Lu2SnSe in R-3m, no. 166 by DFT-PBEsol → electronic density of states near the Fermi level (within about 0.2 eV) 0.423 states/eV per atom, avg. Fermi velocity v_F 4.292 10⁵ m/s, isotropic shear modulus μ (Hill approximation) 24.59 GPa, polycrystalline Young's modulus (Hill) 65.69 GPa, C11 82.96 GPa, C12 50.75 GPa
SrMgHfPt2 in I-4m2, no. 119 by DFT (r2SCAN) → electronic density of states near the Fermi level (within about 0.2 eV) 0.590 states/eV per atom, ħω_p (directional average) 3.547 eV, intraband plasma frequency ω_p (E ∥ ab) 3.751 eV, c-axis Drude plasma frequency 3.100 eV, ρ × λ (directional average) 17.84 10⁻¹⁶ Ω m², in-plane ρλ product 15.89 10⁻¹⁶ Ω m²
W2VSi2C5 in P3m1, no. 156 by r2SCAN+SOC → electronic density of states near the Fermi level (within about 0.2 eV) 0.310 states/eV per atom
IrZn6 in Fm-3m by AM05 → electronic density of states near the Fermi level (within about 0.2 eV) 0.305 states/eV per atom
NbMoAgAl5 in Pmm2, no. 25 by DFT (r2SCAN) → electronic density of states near the Fermi level (within about 0.2 eV) 0.312 states/eV per atom
MoNbAl2 in P4/mmm by MS1 → electronic density of states near the Fermi level (within about 0.2 eV) 0.597 states/eV per atom, avg. Fermi velocity v_F 5.714 10⁵ m/s
MnFeInGa in Pmmm, no. 47, (010) plane strained biaxially by -3% by r2SCAN+SOC → electronic density of states near the Fermi level (within about 0.2 eV) 0.357 states/eV per atom, maximum local spin moment 3.536 μ_B, largest orbital moment magnitude on any atom 0.045 μ_B
IrRe3 in Pm-3m, no. 221 by DFT (r2SCAN) → electronic density of states near the Fermi level (within about 0.2 eV) 0.705 states/eV per atom, avg. Fermi velocity v_F 5.797 10⁵ m/s, ħω_p (directional average) 7.903 eV, ρ × λ (directional average) 5.879 10⁻¹⁶ Ω m²
Ga4N3As in P3m1, no. 156, +3% axial strain in the [1-100] direction by MVS → electronic density of states near the Fermi level (within about 0.2 eV) 0.055 states/eV per atom
InAuSb2 in Cmmm, no. 65 by DFT-PBEsol → electronic density of states near the Fermi level (within about 0.2 eV) 0.541 states/eV per atom, isotropic shear modulus μ (Hill approximation) 15.17 GPa, polycrystalline Young's modulus (Hill) 41.58 GPa, ħω_p (directional average) 7.076 eV, ρ × λ (directional average) 9.767 10⁻¹⁶ Ω m², polycrystalline Poisson's ratio ν (Hill average) 0.370
Mg4PtPdGe2 in P-6m2 by r2SCAN+SOC → electronic density of states near the Fermi level (within about 0.2 eV) 0.214 states/eV per atom
MoRu3Ge2 in P4/mmm, no. 123 by DFT-PBEsol → electronic density of states near the Fermi level (within about 0.2 eV) 0.552 states/eV per atom, isotropic shear modulus μ (Hill approximation) 112.5 GPa, polycrystalline Young's modulus (Hill) 295.6 GPa, C11 452.1 GPa, C12 137.6 GPa, C13 202.4 GPa
YCo2BSi in I4mm, no. 107, at the lattice parameters of ScCo2BSi by r2SCAN+rVV10 → electronic density of states near the Fermi level (within about 0.2 eV) 0.344 states/eV per atom
PdMn8 in I4/mmm, no. 139 by vdW-DF2 → electronic density of states near the Fermi level (within about 0.2 eV) 1.435 states/eV per atom
LaNi3Ag2 in Cmmm, no. 65 by LDA (VWN) → electronic density of states near the Fermi level (within about 0.2 eV) 0.641 states/eV per atom
IrCu2Al in F-43m, no. 216 by rSCAN → electronic density of states near the Fermi level (within about 0.2 eV) 0.338 states/eV per atom, avg. Fermi velocity v_F 7.579 10⁵ m/s